We ran r2SCAN+U+rVV10 on K2MnCl4 (P21/m) and found that its volume is 28.7 Å³ per atom.
When orthorhombic perovskite CoNaF3 is calculated with r2SCAN meta-GGA, the density is 3.98 g/cm³ and the cohesive energy is 4.24 eV/atom.